Simulation summary

gaseous NbFCl⁺, cation of: chlorofluoroniobium; ωB97M-V//ωB97X-D3(BJ); GS spin multiplicity 3
gaseous Cu(acac)(OH2)⁺, cation of: (acetylacetonato)(aqua)copper; ωB97M-V//ωB97X-D3(BJ) (remark: a structure keeps a stray imaginary mode); GS spin multiplicity 2
gaseous MgBr; ωB97M-V//PBE0-D3(BJ); multiplicity of the most stable spin state 2
gaseous GeCl2(NEtMe)⁺, cation of: dichloro(ethylmethylamido)germanium; ωB97M-V//ωB97X-D3(BJ) (remark: the ion is at best metastable); GS spin multiplicity 1